First-principles data

Q: What does r²SCAN give for Cs$_{2}$AuAs (space group Cmcm, No. 63) (at p = 6 GPa) (remark: doubtful)?
A: The static dielectric constant is 11.2.